{"compound": "Pb6S5Te", "space_group": "P2/m", "system": "(110) surface, 7.3 Å film", "method": "HSEsol+SOC", "theoretical smallest direct gap [eV]": 1.440}
{"compound": "Ca2 Ge3 Mg1 Zn4", "space_group": "P4̄m2", "system": "In substituting for Mg (In_Mg), 1 out of 4", "method": "LDA", "density of states within about 0.4 eV of the Fermi level [states/eV per atom]": 0.210}